Computed values

[DFT (PBEsol)] fcc Ir asymmetric Σ75 grain boundary (3 -4 0)/(2 -11 10) (52.2°) with interstitial C, ML-potential energy ranking 19 of 160 (1 = lowest energy), solute loading 0.9 atoms per nm² (remark: not checked against measurements): segregation energy relative to the most stable bulk Ir site (negative = bound) = -1.21 eV